Computed values

PET-MAD-S 1.6+D3(BJ) (machine-learned potential) run on BaSr3H6N2Se12 [P-6] (remark: doubtful: the cell and its end members may not have kept one structure) finished: Ba2H3NSe6–Sr2H3NSe6 mixing energy (P-62m endmembers as reference) = 2.033 meV atom⁻¹
TPSS run on BeS2Zn [P-4m2] (remark: doubtful: it includes the strain energy of another functional's geometry) finished: BeS–ZnS mixing energy (F-43m endmembers as reference) = 33.14 meV atom⁻¹
PBE run on ordered Cs0.25K0.75Cl [C2/m], Rb_Cs, substitution level 1/4 finished: substitution energy = -0.02 eV
PBEsol run on GePbSi [Cm] finished: ΔHf = 0.26 eV/atom
PBE+D3(BJ) run on Pb2S3Se3Sn2 [C2/m], sheet, thickness of 2 layers (remark: doubtful: the average over energy may be far from the value at the Fermi level itself, and can even change the other way) finished: average DOS within approximately ±0.2 eV of the Fermi level = 0.513 states/eV per atom
MACE-MPA-0+D3(BJ) (machine-learned potential) run on TiSi3O8 [Cmmm], neutral O vacancy (site 1 of 3), 24-atom cell, from the pure elements finished: formation energy E_f = 6.49 eV
RPBE run on CuFeMgMo [P4mm], (110) facet, film thickness 7.5 Å finished: net magnetic moment μ = 0.65 μ_B/atom
r2SCAN run on Al2GaO6Y [R3] finished: volume per atom = 10.0 Å3/atom
PBE run on CdO [Fm-3m], (110) surface, 5.1 Å film finished: surface energy per unit area = 1.21 J m-2 [measured: CdO (Fm-3m): mean surface energy 0.5 J/m² (rough surface enthalpy from heat of dissolution of powder, heat of solution calorimetry)]
PBE run on MnTe2, (001) film, about 8 Å thick, with Cr for the outermost Mn finished: work function Φ = 4.86 eV
PBEsol run on AlInO3 [R3c], (11-20) facet, film thickness 10.3 Å finished: calculated bandgap = 1.87 eV
PBE run on C2Hf2N3Ti3 [I4/mmm], P_C, dopant: P, 10% finished: a = 3.181 Å, c = 22.01 Å, average distance from the dopant site to its 6 nearest neighbors = 2.399 Å, relative change in mean atomic volume = 2.349 %
PBEsol run on CaIn2 [P6_3/mmc] finished: a = 4.874 Å, c = 7.638 Å, density = 5.700 g cm⁻³, average nearest-neighbor distance = 3.008 Å, minimum nearest-neighbour distance = 2.906 Å [measured: a = 4.9, c = 7.75 Å (CaIn2 type)]
optB88-vdW run on tungstenite (S2W) [P6_3/mmc], neutral Vac_S, supercell of 24 atoms, under sulfur-rich conditions finished: formation energy E_f = 3.52 eV
r2SCAN run on SnSiO4 [Pmn21], (100) surface, 8.9 Å film finished: IP = 6.63 eV
PBE run on beta′-CuZn, (110) facet, film thickness 10.5 Å finished: surface energy per unit area = 1.11 J m-2
r2SCAN run on PdPtSn8 [C222], (100) facet, film thickness 12.9 Å finished: work function Φ = 4.33 eV
r2SCAN run on HfZrMo2Si2 [Pmc21], neutral Hf-on-Zr antisite, 24-atom cell finished: mean outward relaxation of the nearest neighbours around the defect = -0.008 Å, largest displacement of a host atom = 0.010 Å
PET-OMat-S+D3(BJ) (machine-learned potential) run on ordered MoS1.5Se0.5 [P-3m1], neutral Vac_S (site 1 of 3), vs. pure elements, 36 atoms/cell finished: formation energy E_f = 3.42 eV
PBEsol run on β-Sn [I4_1/amd], (100) facet, film thickness 14.6 Å finished: average nearest-neighbor distance = 3.014 Å, film thickness measured between the outermost atomic centers = 11.84 Å, minimum nearest-neighbour distance = 3.013 Å
PBEsol+D3(BJ) run on theta-Al2O3, neutral Vac_Al (6-fold site), 30-atom supercell finished: total spin moment per cell = 3 μ_B, largest atomic spin magnetic moment = 0.523 μ_B
PBEsol run on Cl3V, sheet finished: average nearest-neighbor distance = 2.355 Å, distance between the outermost atomic planes = 2.703 Å, a = 6.094 Å, average bond length from V to its 6 closest atoms = 2.355 Å
PBEsol run on HfO4Si [F-43m], (110) facet, film thickness 8.7 Å finished: electron affinity χ = 5.13 eV
SCAN run on 2H-Si0.5Ge0.5, (10-10) facet, 16.9 Å thick hydrogen-passivated film finished: calculated bandgap = 0.85 eV [measured: Si0.5Ge0.5 (alloy, amorphous): optical gap 1.45 eV (film, hydrogenated a-Si,Ge:H, about 50 at.% Ge, glow discharge, Tauc plot)]